{"compound": "amorphous InGaZnO4 with 6.9 OH per nm²", "system": "band of the skeletal bend at N bonded to two C and Si (the highest in wavenumber of 3 such; one mode per cell) at the reacting site before the step O-SiH2(NEt2)* + H2O → O-SiH2(OH)* + HNEt2 (earlier: SiH2(NEt2)2 binds at O-H and loses NEt2 as HNEt2), 1.2 nm² cell", "method": "rev-vdW-DF2", "remark": "not checked against measurements; one small patch, and a learned potential made the glass", "infrared intensity I⊥ (per cell, field perpendicular to the surface plane) [km/mol]": 0.9}
{"compound": "NH2/NH-terminated β-Si3N4(0001) (6.0 NH2 nm⁻², 6.0 NH nm⁻²)", "system": "band of the symmetric N-H stretch of NH2 bonded to Si (one mode per cell) at the reacting site before the step N-H* + N-HfCl3* → (N)2HfCl2* + HCl (earlier: HfCl4 binds at N-H and loses Cl as HCl), A_cell = 1.5 nm²", "method": "GGA-PBEsol", "remark": "not checked against measurements; rough, from few k-points", "integrated IR absorption intensity per cell, summed over both in-plane polarisations [km/mol]": 5.5}
{"compound": "α-cristobalite SiO2(101) surface with 4.9 single silanol groups per nm²", "system": "band of the bend of CH bonded to two C and Hf (mixed with the C-C stretch of CH bonded to two C and Hf; the highest in wavenumber of 5 such; 2 modes per cell) at the reacting site before the step O-Hf(C5H5)(OH)2* + H2O → O-Hf(OH)3* + CpH (earlier: HfCp(NMe2)3 binds at O-H and loses NMe2 as HNMe2, then H2O replaces the grafted group's NMe2 with OH, releasing HNMe2 (twice)), A_cell = 1.6 nm²", "method": "GGA-PBEsol", "remark": "not checked against measurements", "infrared intensity I⊥ (per cell, field perpendicular to the surface plane) [km/mol]": 0.8}
{"compound": "(2×1)-reconstructed Si(100) surface with each dimer atom capped by a single H", "system": "band of the bend of CH bonded to two C (the 6th highest in wavenumber of 9 such; one mode per cell) at the reacting site after the step Si-H* + SiPh(OMe)3 → Si-SiPh(OMe)2* + MeOH, A_cell = 1.2 nm²", "method": "rev-vdW-DF2", "remark": "not checked against measurements; the product may have lower forms", "infrared intensity I⊥ (per cell, field perpendicular to the surface plane) [km/mol]": 0.0}
{"compound": "OH-terminated α-Al2O3(0001) with 15.3 bridging OH nm⁻²", "system": "band of the Al-O stretch of OH bonded to two Al (mixed with the symmetric Mo-F stretch of F bonded to Mo; 3 modes per cell) at the reacting site after the step O-H* + MoF6 → O-MoF5* + HF, A_cell = 1.4 nm²", "method": "GGA-PBEsol", "remark": "not checked against measurements; the product may have lower forms; less sure, as it couples to atoms that were held", "infrared intensity I⊥ (per cell, field perpendicular to the surface plane) [km/mol]": 33}
{"compound": "Ru(0001), with a quarter layer of O in hcp hollows (2×2)", "system": "band of the antisymmetric C-H stretch of CH3 bonded to N (mixed with the C-H stretch of CH3 bonded to N; the 3rd highest in wavenumber of 3 such; 2 modes per cell) at the reacting site after the step Hf(NMe2)4 → Hf(NMe2)3* + NMe2*, 1.0 nm² cell", "method": "GGA-PBEsol", "remark": "not checked against measurements; the product may have lower forms", "infrared intensity I⊥ (per cell, field perpendicular to the surface plane) [km/mol]": 6.7}
{"compound": "clean Mo(110)", "system": "band of the antisymmetric C-H stretch of CH3 bonded to three Mo (one mode per cell) at the reacting site before the step Me* → CH2* + H* (earlier: Me is adsorbed alone), A_cell = 1.1 nm²", "method": "rev-vdW-DF2", "remark": "not checked against measurements", "infrared intensity I⊥ (per cell, field perpendicular to the surface plane) [km/mol]": 0.0}
{"compound": "AlN(10-10) slab with a single H adsorbed on every top-layer N and a single NH2 on every top-layer Al", "system": "band of the N-H stretch of hydrogen-bonded NH bonded to three Al (one mode per cell) at the reacting site before the step N-H* + N-Hf(NH2)3* → (N)2Hf(NH2)2* + NH3 (earlier: HfCl4 binds at N-H and loses Cl as HCl, then NH3 replaces the grafted group's Cl with NH2, releasing HCl (three times)), A_cell = 0.9 nm²", "method": "r2SCAN+rVV10", "remark": "not checked against measurements", "infrared intensity I⊥ (per cell, field perpendicular to the surface plane) [km/mol]": 22}
{"compound": "clean Al(111)", "system": "band of the bend of CH bonded to two C (the 6th highest in wavenumber of 6 such; 2 modes per cell) at the reacting site after the step RuCp2 → Ru(C5H5)* + C5H5*, A_cell = 1.1 nm²", "method": "rev-vdW-DF2", "remark": "not checked against measurements; the product may have lower forms", "infrared intensity I⊥ (per cell, field perpendicular to the surface plane) [km/mol]": 32}
{"compound": "θ-TaN(0001), with a full layer of NH in the places of the next N", "system": "band of the bend of NH bonded to three Ta (the highest in wavenumber of 3 such; 3 modes per cell), A_cell = 0.9 nm²", "method": "rev-vdW-DF2", "remark": "not checked against measurements; an idealized termination", "infrared intensity I⊥ (per cell, field perpendicular to the surface plane) [km/mol]": 0.0}